Task: estimate the rev-vdW-DF2 result for the reaction Ir(EtCp)(chd)(g) + 3/4 O2(g) → Ir(s) + cyclo[C(CHCH3)CHCHCHCH](g) + C6H6(g) + 3/2 H2O(g) (chd: 1,3-cyclohexadiene) (remark: this method missed its lab check, putting depositions too far uphill).
Answer: reaction energy (electronic) -3.19 eV, free energy of reaction, ΔG_r, at 200 °C and a partial pressure of 1 bar for each gas -4.69 eV, free energy of reaction, ΔG_r, at 300 °C and a partial pressure of 1 bar for each gas -4.99 eV and free energy of reaction, ΔG_r, at 400 °C and a partial pressure of 1 bar for each gas -5.28 eV

Q: What does r2SCAN+rVV10//rev-vdW-DF2 give for the reaction NiCp2(g) + 43/4 O2(g) → Ni(s) + 10 CO2(g) + 7/2 H2(g) + 3/2 H2O(g) (remark: this method missed its lab check, putting depositions too far uphill)?
A: The reaction energy (electronic) is -44.22 eV, the free energy of reaction, ΔG_r, at 200 °C and a partial pressure of 1 bar for each gas is -46.00 eV, the free energy of reaction, ΔG_r, at 300 °C and a partial pressure of 1 bar for each gas is -46.32 eV and the free energy of reaction, ΔG_r, at 400 °C and a partial pressure of 1 bar for each gas is -46.65 eV.

Task: estimate the r2SCAN+rVV10//rev-vdW-DF2 result for the reaction Co(iPr-amd)2(g) + 2/3 Si3H8(g) → CoSi2(s) + 2 CH3CH(CH3)NCCH2(g) + 2 CH3CN(g) + C2H4(g) + 17/3 H2(g) (iPr-amd: N,N'-diisopropylacetamidinate) (remark: this method missed its lab check, putting depositions too far uphill).
Answer: reaction energy (electronic) 5.75 eV, free energy of reaction, ΔG_r, at 200 °C and a partial pressure of 1 bar for each gas -1.57 eV, free energy of reaction, ΔG_r, at 300 °C and a partial pressure of 1 bar for each gas -2.85 eV and free energy of reaction, ΔG_r, at 400 °C and a partial pressure of 1 bar for each gas -4.14 eV

Q: What does r2SCAN+rVV10//rev-vdW-DF2 give for TiF4(g) + 6 SiH3Cl(g) → TiSi2(s) + SiF4(g) + 3 SiCl2(g) + 9 H2(g) (remark: this method missed its lab check, putting depositions too far uphill)?
A: The reaction energy (electronic) is 3.37 eV, the free energy of reaction, ΔG_r, at 200 °C and a partial pressure of 1 bar for each gas is -0.13 eV, the free energy of reaction, ΔG_r, at 300 °C and a partial pressure of 1 bar for each gas is -0.78 eV and the free energy of reaction, ΔG_r, at 400 °C and a partial pressure of 1 bar for each gas is -1.43 eV.

Task: estimate the r2SCAN+rVV10//rev-vdW-DF2 result for the reaction Sc(N(CH3)2)3(g) + SiH2Cl2(g) → ScSi(s) + 3 CH3NCH2(g) + 3/2 H2(g) + 2 HCl(g) (remark: this method missed its lab check, putting depositions too far uphill).
Answer: reaction energy (electronic) 4.65 eV, free energy of reaction, ΔG_r, at 200 °C and a partial pressure of 1 bar for each gas 1.29 eV, free energy of reaction, ΔG_r, at 300 °C and a partial pressure of 1 bar for each gas 0.69 eV and free energy of reaction, ΔG_r, at 400 °C and a partial pressure of 1 bar for each gas 0.09 eV

Q: What does rev-vdW-DF2 give for the overall reaction 5 Ti(CH3)Cl3(g) + 27 SiHCl3(g) → Ti5Si3(s) + 24 SiCl4(g) + 11 H2(g) + 5 CH4(g) (remark: this method missed its lab check, putting depositions too far uphill)?
A: The reaction energy (electronic) is -2.60 eV, the free energy of reaction, ΔG_r, at 200 °C and a partial pressure of 1 bar for each gas is -3.78 eV, the free energy of reaction, ΔG_r, at 300 °C and a partial pressure of 1 bar for each gas is -4.02 eV and the free energy of reaction, ΔG_r, at 400 °C and a partial pressure of 1 bar for each gas is -4.25 eV.

Task: estimate the optB88-vdW//rev-vdW-DF2 result for the reaction NiCl2(g) → NiCl2(s) (remark: this method missed its lab check, putting depositions too far uphill).
Answer: reaction energy (electronic) -2.18 eV, free energy of reaction, ΔG_r, at 200 °C and a partial pressure of 1 bar for each gas -1.18 eV, free energy of reaction, ΔG_r, at 300 °C and a partial pressure of 1 bar for each gas -0.99 eV and free energy of reaction, ΔG_r, at 400 °C and a partial pressure of 1 bar for each gas -0.79 eV

Q: What does optB88-vdW//rev-vdW-DF2 give for the reaction 2 CoSi2(s) + CoH(PF3)4(g) → 2 CoP2(s) + CoSi(s) + 3 SiF4(g) + 1/2 H2(g) (remark: this method missed its lab check, putting depositions too far uphill)?
A: The reaction energy (electronic) is -10.19 eV, the free energy of reaction, ΔG_r, at 200 °C and a partial pressure of 1 bar for each gas is -11.74 eV, the free energy of reaction, ΔG_r, at 300 °C and a partial pressure of 1 bar for each gas is -12.03 eV and the free energy of reaction, ΔG_r, at 400 °C and a partial pressure of 1 bar for each gas is -12.31 eV.

Task: estimate the RPBE//rev-vdW-DF2 result for the reaction 22 TiSi(s) + Ti(C6H6)2(g) → 11 TiSi2(s) + 12 TiC(s) + 6 H2(g) (remark: this method missed its lab check, putting depositions too far uphill).
Answer: reaction energy (electronic) -2.75 eV, free energy of reaction, ΔG_r, at 200 °C and a partial pressure of 1 bar for each gas -7.04 eV, free energy of reaction, ΔG_r, at 300 °C and a partial pressure of 1 bar for each gas -7.62 eV and free energy of reaction, ΔG_r, at 400 °C and a partial pressure of 1 bar for each gas -8.20 eV

Task: estimate the rev-vdW-DF2 result for the reaction Ni(dmap)2(g) → Ni(s) + 3 C(s) + CO2(g) + N2(g) + 6 CH4(g) (dmap: 1-dimethylamino-2-propoxide) (remark: this method missed its lab check, putting depositions too far uphill).
Answer: reaction energy (electronic) -3.19 eV, free energy of reaction, ΔG_r, at 200 °C and a partial pressure of 1 bar for each gas -8.85 eV, free energy of reaction, ΔG_r, at 300 °C and a partial pressure of 1 bar for each gas -9.89 eV and free energy of reaction, ΔG_r, at 400 °C and a partial pressure of 1 bar for each gas -10.92 eV

Q: What does RPBE//rev-vdW-DF2 give for the reaction 1/4 [Al(N(CH3)2)3]2(g) + Cu(P(CH3)3)Cp(g) → Cu(s) + 1/2 Al(N(CH3)2)2Cp(g) + 1/2 CpH(g) + P(CH3)3(g) + 1/2 CH3NCH2(g) (remark: this method missed its lab check, putting depositions too far uphill)?
A: The reaction energy (electronic) is 0.51 eV, the free energy of reaction, ΔG_r, at 200 °C and a partial pressure of 1 bar for each gas is -0.53 eV, the free energy of reaction, ΔG_r, at 300 °C and a partial pressure of 1 bar for each gas is -0.72 eV and the free energy of reaction, ΔG_r, at 400 °C and a partial pressure of 1 bar for each gas is -0.91 eV.

Q: What does r2SCAN+rVV10//rev-vdW-DF2 give for the reaction WH2Cp2(g) + 20 N2O(g) → W(s) + 10 CO2(g) + 6 H2(g) + 20 N2(g) (remark: this method missed its lab check, putting depositions too far uphill)?
A: The reaction energy (electronic) is -48.31 eV, the free energy of reaction, ΔG_r, at 200 °C and a partial pressure of 1 bar for each gas is -60.15 eV, the free energy of reaction, ΔG_r, at 300 °C and a partial pressure of 1 bar for each gas is -62.25 eV and the free energy of reaction, ΔG_r, at 400 °C and a partial pressure of 1 bar for each gas is -64.40 eV.

Q: What does rev-vdW-DF2 give for the reaction 2 Ni(iPr-amd)2(g) + 7 Al(CH3)3(g) → Ni2Al3(s) + 4 Al(iPr-amd)(CH3)2(g) + 13/3 CH3CCH(g) + 65/6 H2(g) (iPr-amd: N,N'-diisopropylacetamidinate) (remark: this method missed its lab check, putting depositions too far uphill)?
A: The reaction energy (electronic) is 0.48 eV, the free energy of reaction, ΔG_r, at 200 °C and a partial pressure of 1 bar for each gas is -6.06 eV, the free energy of reaction, ΔG_r, at 300 °C and a partial pressure of 1 bar for each gas is -7.06 eV and the free energy of reaction, ΔG_r, at 400 °C and a partial pressure of 1 bar for each gas is -8.08 eV.

Q: What does r2SCAN+rVV10//rev-vdW-DF2 give for the reaction Mo(C6H6)2(g) + 24 H2O(g) → Mo(s) + 12 CO2(g) + 30 H2(g) (remark: this method missed its lab check, putting depositions too far uphill)?
A: The reaction energy (electronic) is 11.90 eV, the free energy of reaction, ΔG_r, at 200 °C and a partial pressure of 1 bar for each gas is -1.93 eV, the free energy of reaction, ΔG_r, at 300 °C and a partial pressure of 1 bar for each gas is -3.73 eV and the free energy of reaction, ΔG_r, at 400 °C and a partial pressure of 1 bar for each gas is -5.61 eV.

Task: estimate the rev-vdW-DF2 result for the reaction Pt(CH3)2(CO)2(g) + 3 O3(g) → Pt(s) + 5/2 CO2(g) + 3 O2(g) + 3/2 CH4(g) (remark: this method missed its lab check, putting depositions too far uphill).
Answer: reaction energy (electronic) -12.54 eV, free energy of reaction, ΔG_r, at 200 °C and a partial pressure of 1 bar for each gas -14.10 eV, free energy of reaction, ΔG_r, at 300 °C and a partial pressure of 1 bar for each gas -14.44 eV and free energy of reaction, ΔG_r, at 400 °C and a partial pressure of 1 bar for each gas -14.76 eV

Q: What does r2SCAN+rVV10//rev-vdW-DF2 give for the reaction Ti(N(CH3)2)4(g) + 9/4 [AlH(CH3)2]2(g) → Al3Ti(s) + 3/2 Al(CH3)3(g) + 4 CH3NCH2(g) + 2 H2(g) + 9/2 CH4(g) (remark: this method missed its lab check, putting depositions too far uphill)?
A: The reaction energy (electronic) is 3.90 eV, the free energy of reaction, ΔG_r, at 200 °C and a partial pressure of 1 bar for each gas is -1.89 eV, the free energy of reaction, ΔG_r, at 300 °C and a partial pressure of 1 bar for each gas is -2.99 eV and the free energy of reaction, ΔG_r, at 400 °C and a partial pressure of 1 bar for each gas is -4.09 eV.